Computed values

Crystal  System  Method  Remark  Initial-state O 1s binding-energy shift (relative to its element's mean in the defect-free film) [eV]  Initial-state O 1s binding-energy shift (relative to the same atom without the defect) [eV]
amorphous InGaZnO4  O atom (of a hydroxyl; neighbours Ga at 1.89 Å (which has 4 O), Zn at 2.01 Å (5 O); H at 0.971 Å; 0.97 Å from the defect) at interstitial H (charge +1; as a hydroxyl; nearest metals Zn at 2.2 Å, Ga at 2.4 Å, In at 2.7 Å, Ga at 2.8 Å and In at 2.9 Å)  DFT-r2SCAN  not checked against measurements; a learned potential made the glass; without the cell's charged background, about 0.2 eV higher per unit of positive charge; with the core hole its sign may differ  0.68  1.21